First-principles data

At the r²SCAN level, Li2TeO4 (P4122) (at 600 K) shows a heat-carrier mean free path (median) of 18 nm, a median group velocity vg of the heat carriers of 2.8 km s⁻¹ and a median phonon lifetime (heat-carrying modes) of 5.5 ps. At the r²SCAN level, Sr3MgIrO6 (No. 167) (at 300 K) shows a heat-carrier mean free path (median) of 17 nm, a median group velocity vg of the heat carriers of 2.9 km s⁻¹ and a median phonon lifetime (heat-carrying modes) of 5.3 ps. At the r²SCAN level, Cu4CoGe2S7 (No. 5) (at 300 K) shows a heat-carrier mean free path (median) of 190 nm, a median group velocity vg of the heat carriers of 3.0 km s⁻¹ and a median phonon lifetime (heat-carrying modes) of 58 ps. According to r2SCAN+U, MnTi(PO4)2 (No. 11) (at 600 K) has a heat-carrier mean free path (median) of 13 nm, a median group velocity vg of the heat carriers of 3.2 km s⁻¹ and a median phonon lifetime (heat-carrying modes) of 4.0 ps. According to r²SCAN, wurtz-stannite Li2CdGeS4 (at 600 K) has a heat-carrier mean free path (median) of 47 nm, a median group velocity vg of the heat carriers of 2.0 km s⁻¹ and a median phonon lifetime (heat-carrying modes) of 20 ps. According to r²SCAN, Bi2W3O10(TeO3)2 (No. 15) (at 600 K) has a heat-carrier mean free path (median) of 1.2 nm, a median group velocity vg of the heat carriers of 1.5 km s⁻¹ and a median phonon lifetime (heat-carrying modes) of 1.1 ps. At the r2SCAN+U level, MgFeF5 (No. 14) (at 300 K) shows a heat-carrier mean free path (median) of 9.7 nm, a median group velocity vg of the heat carriers of 2.6 km s⁻¹ and a median phonon lifetime (heat-carrying modes) of 2.7 ps. At the r²SCAN level, AgMnCrS4 (No. 74) (at 300 K) shows a heat-carrier mean free path (median) of 60 nm, a median group velocity vg of the heat carriers of 2.3 km s⁻¹ and a median phonon lifetime (heat-carrying modes) of 24 ps. At the r2SCAN+U level, CoFeAlO4 (P4122) (at 600 K) shows a heat-carrier mean free path (median) of 63 nm, a median group velocity vg of the heat carriers of 4.3 km s⁻¹ and a median phonon lifetime (heat-carrying modes) of 10 ps. According to r²SCAN, CeMo6S8 (R-3) (at 600 K) has a heat-carrier mean free path (median) of 17 nm, a median group velocity vg of the heat carriers of 2.7 km s⁻¹ and a median phonon lifetime (heat-carrying modes) of 6.3 ps. At the r2SCAN+U level, O3-NaCoO2 (at 600 K) shows a heat-carrier mean free path (median) of 19 nm, a median group velocity vg of the heat carriers of 4.3 km s⁻¹ and a median phonon lifetime (heat-carrying modes) of 3.8 ps. According to r2SCAN+U, CaCrO(PO4) (No. 15) (at 300 K) has a heat-carrier mean free path (median) of 8.1 nm, a median group velocity vg of the heat carriers of 3.6 km s⁻¹ and a median phonon lifetime (heat-carrying modes) of 2.1 ps. According to r²SCAN, gamma0-Li2ZnSiO4 (at 300 K) has a heat-carrier mean free path (median) of 93 nm, a median group velocity vg of the heat carriers of 3.5 km s⁻¹ and a median phonon lifetime (heat-carrying modes) of 24 ps. At the r²SCAN level, YRhTe (No. 216) (at 600 K) shows a heat-carrier mean free path (median) of 12 nm, a median group velocity vg of the heat carriers of 2.3 km s⁻¹ and a median phonon lifetime (heat-carrying modes) of 4.5 ps. At the r2SCAN+rVV10 level, NaHoSe2 (No. 166) (at 600 K) shows a heat-carrier mean free path (median) of 8.9 nm, a median group velocity vg of the heat carriers of 1.8 km s⁻¹ and a median phonon lifetime (heat-carrying modes) of 5.4 ps. According to r²SCAN, Na2Ba2UO2S4 (No. 2) (at 300 K) has a heat-carrier mean free path (median) of 11 nm, a median group velocity vg of the heat carriers of 2.2 km s⁻¹ and a median phonon lifetime (heat-carrying modes) of 4.8 ps. According to r²SCAN, Sr2ZnZrS5 (No. 36) (at 300 K) has a heat-carrier mean free path (median) of 12 nm, a median group velocity vg of the heat carriers of 2.2 km s⁻¹ and a median phonon lifetime (heat-carrying modes) of 5.7 ps. According to r2SCAN+rVV10, Cu2HgSnTe3Se (Cm) (at 300 K) has a heat-carrier mean free path (median) of 72 nm, a median group velocity vg of the heat carriers of 1.6 km s⁻¹ and a median phonon lifetime (heat-carrying modes) of 43 ps. At the r2SCAN+rVV10 level, BaSm2S4 (No. 62) (at 300 K) shows a heat-carrier mean free path (median) of 33 nm, a median group velocity vg of the heat carriers of 2.2 km s⁻¹ and a median phonon lifetime (heat-carrying modes) of 14 ps. At the r2SCAN+rVV10 level, As2Te5 (No. 12) (at 600 K) shows a heat-carrier mean free path (median) of 3.8 nm, a median group velocity vg of the heat carriers of 1.4 km s⁻¹ and a median phonon lifetime (heat-carrying modes) of 3.3 ps. According to r²SCAN, ScUS3 (No. 63) (at 600 K) has a heat-carrier mean free path (median) of 8.7 nm, a median group velocity vg of the heat carriers of 2.4 km s⁻¹ and a median phonon lifetime (heat-carrying modes) of 5.3 ps. According to r²SCAN, Ba2GaSbO6 (No. 225) (at 600 K) has a heat-carrier mean free path (median) of 8.6 nm, a median group velocity vg of the heat carriers of 3.3 km s⁻¹ and a median phonon lifetime (heat-carrying modes) of 3.3 ps. According to r²SCAN, Hg2Sb2O7 (Fd-3m) (at 300 K) has a heat-carrier mean free path (median) of 65 nm, a median group velocity vg of the heat carriers of 2.5 km s⁻¹ and a median phonon lifetime (heat-carrying modes) of 35 ps. At the r²SCAN level, Ba3Ca2Si2N6 (C2/c) (at 300 K) shows a heat-carrier mean free path (median) of 29 nm, a median group velocity vg of the heat carriers of 2.4 km s⁻¹ and a median phonon lifetime (heat-carrying modes) of 11 ps.